Calculated properties

P42/nmc tetragonal ZrO2 containing 6.25% calcium and 6.25% molybdenum on the metal sites (stress-free, one quasi-random Zr28Ca2Mo2O64 cell) was studied in HSE06 (remark: the same calculation in r2SCAN+rVV10 missed its lab check; the tetragonal cell is distorted, and is tetragonal only on average), where its mean static k value at fixed strain equals 36.4, its minimum principal static dielectric constant (clamped, constant strain) equals 24.5, its intermediate principal value of the clamped static dielectric tensor equals 38.7 and its highest principal static relative permittivity at constant strain equals 45.9.

The reaction O-AlEt2* + H2O → O-AlEt(OH)* + C2H6 (co-reactant's ligand exchange; following O-H* + AlEt3 → O-AlEt2* + C2H6; the grafted Al is bonded to one O and one OH of the surface) on a-Ta2O5 surface, OH coverage 4.7 nm⁻² (1.27 nm² cell) was studied in r2SCAN+rVV10 (remark: this method missed its lab check on barriers; a lower path may exist; one patch of a glass that a learned potential made), where its activation energy with respect to the adsorbed reactant equals 0.97 eV, its transition-state energy relative to the separated reactants equals 0.05 eV and its E_b,rev referenced to the adsorbed products equals 1.93 eV.

Within r2SCAN+rVV10, one N2 molecule in glassy ZrSiO4 (at one cell's bottleneck, in a ring of 3 Zr, 4 Si and 7 O atoms, centred 1.59 Å from the nearest atom of the undisturbed glass, closest contact N to O 2.41 Å, at the transition state) (remark: a learned potential made the glass) is found to have a harmonic vibrational frequency of the guest's highest mode with the glass atoms frozen of 2480 1/cm, a 2nd highest harmonic frequency from the guest-only partial Hessian of 390 1/cm, a 3rd highest harmonic frequency of the guest (host atoms fixed) of 300 1/cm, a 4th highest harmonic vibrational wavenumber of the guest in the rigid glass of 210 1/cm and a 5th highest harmonic vibrational wavenumber of the guest in the rigid glass of 150 1/cm.

The reaction PH2* → PH* + H* (decomposition of an adsorbed fragment; the group's H moves to a surface Ge atom that is two bonds from its site, and its P atom bonds to a surface Ge atom that is two bonds from its site) at the two atoms of one dimer (Ge-PH2 and Ge-H) on otherwise clean Ge(001) surface in its 2×1 reconstruction under +1.5% in-plane strain (2.64 nm² cell) was studied in RPBE//r2SCAN+rVV10 (remark: not checked against measurements), where its energy of reaction to the product, lowest-energy site found equals 0.18 eV.

Within DD-r2SCAN, C(Al) in 2H-AlN (net spin 0 μB at charge +1 and 1 μB at charge 0) (remark: one vibration describes it poorly; the carrier changes its orbital on the way; from an extrapolated curve; such barriers missed their lab check, and real ones can be far lower) is found to have a classical thermal barrier for electron capture from the 1D configuration-coordinate model, starting charge state +1 of 0.03 eV.

An N dangling bond (backed by three Ga) (charge 0; spin moment 1 μB; 1.0 Å into the GaN from the interface at the N face (000-1) of GaN; nearest its centre are N at 0.0 Å, Ga at 1.9 Å and Ga at 1.9 Å) in a stack of Si3N4 on the polar faces of GaN was studied in PBEsol on HSE06 geometries (remark: atoms' shifts narrowly missed their lab check; one small model of the interface), where its change in initial-state N 1s binding energy caused by the defect at one atom 0.0 Å from its centre equals 0.11 eV, its initial-state ΔBE(Ga 2p) due to the defect (avg. of 3 atoms, 1.9 Å from defect center) equals -0.17 eV, its change in initial-state N 1s binding energy caused by the defect at one atom 2.9 Å from its centre equals -0.05 eV, its change in initial-state Ga 2p binding energy caused by the defect at one atom 3.0 Å from its centre equals -0.09 eV, its initial-state ΔBE(N 1s) due to the defect (avg. of 2 atoms, 3.0 Å from defect center) equals -0.04 eV and its initial-state contribution to the defect-induced N 1s binding-energy shift ΔE_B of an individual atom 3.1 Å from the defect center (algebraically lower of 2 distinct shifts at that distance) equals -0.06 eV.

Within LDA, (Ca, O)-codoped Al0.75Sc0.25N in the layered hexagonal structure (buckling fixed at zero, 4.17% cation and 4.17% anion substitution, respectively) (stress-free, one quasi-random Al34Sc12Ca2N46O2 cell) (remark: not checked against measurements) is found to have a cell parameter a of 3.390 angstrom and a c lattice parameter of 4.262 angstrom.

Within HSE06 ΔSCF on r2SCAN+rVV10 geometries, a C atom (bonded to 3 H and C, and to Hf of the surface; one of 2 alike) of intact adsorbed ZnEt2 on bare monoclinic HfO2(001) (coverage 0.95 per nm²) (remark: its lab check passed, but had no case like this; the surface is metastable, as it has a lower form) is found to have a C 1s BE (vs. E_vac of the adsorbate-free surface, one-point calibration to experiment) of 290.63 eV.

Within r2SCAN+rVV10, a substrate-free Hf0.5Zr0.5O2 film with a thickness of 6 cation layers, cut parallel to the (100) plane of the polar Pca21 crystal (polar axis c, Hf and Zr in alternate planes, 1×2 cell, bare, doped with 2 Lu for Hf and 1 O vacancy per 51 Å² cell, dopants in the outermost cation layer at the face with the lower vacuum level before doping) (remark: not checked against measurements; the doped film is only metastable) is found to have a mean bond-vector displacement upon doping in cation plane 1, counted from the undoped film's higher-vacuum-level face of 0.01 angstrom, a mean bond-vector displacement upon doping in cation plane 2, counted from the undoped film's higher-vacuum-level face of 0.01 angstrom, a mean bond-vector displacement upon doping in cation plane 3, counted from the undoped film's higher-vacuum-level face of 0.02 angstrom, a mean bond-vector displacement upon doping in cation plane 4, counted from the undoped film's higher-vacuum-level face of 0.04 angstrom, a mean bond-vector displacement upon doping in cation plane 5, counted from the undoped film's higher-vacuum-level face of 0.13 angstrom and a mean bond-vector displacement upon doping in cation plane 6, counted from the undoped film's higher-vacuum-level face of 0.49 angstrom.

nitrogen vacancy near the Al2SiO5/GaN(0001) interface (0.8 Å into the GaN from interface 2, the N face, (000-1), of GaN against Al2SiO5) was studied in HISS (remark: one site in one model; one charge is only metastable; the same calculation in HSE06 missed its lab check), where its defect transition level (-1/-2) above E_V of GaN equals 4.66 eV and its defect transition level (-2/-3) above E_V of GaN equals 4.92 eV.

a shorted metal-ferroelectric-metal structure of Pca2_1 Hf0.5Zr0.5O2(001) with W(110) as top and bottom electrodes (8 cation planes thick, ordered alloy, bcc W strained to fit the film, abrupt single-domain model, polarization counted from cubic fluorite, with 1/2 O removed and 1/2 F added for each outermost cation at its top interface) was studied in r2SCAN+rVV10 (remark: not checked against measurements; such voltages were far off in lab checks, mostly with the wrong sign), where its built-in potential at zero displacement field (top minus bottom electron barrier) equals -0.15 V.

Within PBEsol on r2SCAN geometries, vacancy-mediated migration of Ir in ZrSi2 [Cmcm] (on Zr's site, paired with a vacancy of Zr, axes c < a < b, rich limits set by the pure elements or spontaneous vacancies, ignoring other compounds) (remark: the same calculation in r2SCAN missed its lab check; an upper bound; diffusion in real samples may be far faster) is found to have an activation energy of diffusion with equilibrium vacancies, Zr-rich of 7.29 eV and an activation energy of diffusion with equilibrium vacancies, Si-rich of 5.01 eV.

Within optB88-vdW//rev-vdW-DF2, HI adsorbed on (CH3)3CN-precovered Mo(110) with 2.9 (CH3)3CN per nm² (1.75 nm² cell) (remark: the same calculation in rev-vdW-DF2 missed its lab check on clean surfaces) is found to have a binding energy to the surface (negative if bound) of -0.64 eV.

Within LAK on r2SCAN geometries, an O atom (neighbours Ga at 1.91 Å (which has 4 O), In at 2.15 Å (4 O), In at 2.15 Å (6 O), Zn at 2.18 Å (5 O); 3.19 Å from the defect) at an O vacancy with one H 3.1 Å away (charge 0; as H on metal; the missing O was bonded to 2 In and 2 Ga; the metals nearest to the vacant site are Zn at 2.2 Å, In at 2.2 Å, In at 2.3 Å, In at 2.5 Å and Ga at 3.6 Å) in amorphous indium gallium zinc oxide with an atomic ratio of In:Ga:Zn = 3:2:1 (remark: a learned potential made the glass; it may ionize in a larger cell; this form is never the stable one in HSE06) is found to have a site-projected s spin magnetisation (PAW sphere) of 0.007 electrons and an α minus β p-electron population in the atom's PAW sphere of 0.038 electrons.

Within optB88-vdW//rev-vdW-DF2, the reaction Ir(CH2CHCHCH2)(Cp)* → Ir(cyclo[CCHCHCHCH])(CH2CHCHCH2)* + H* on Ir(211) precovered with 7.7 NH per nm² (1.82 nm² cell) (remark: the same calculation in rev-vdW-DF2 missed its lab check on clean surfaces' barriers; any barrier to entering the layer is left out) is found to have a saddle-point energy with respect to the gaseous reactant of -0.67 eV.

An ordered monolayer of the alcohol C8H18O (R-OH → RO* + H*, R = octyl, H* on a surface anion) on adsorbate-free rutile-type SnO2(110) (4.66 molecules per nm², 2 per cell) was studied in rev-vdW-DF2 (remark: this kind of calculation missed its lab check; sensitive to the slab's thickness; such tilts were far too large; protons moved, so the layer isn't quite the equation's product), where its mean polar angle of the tail axes w.r.t. the surface normal equals 36 deg.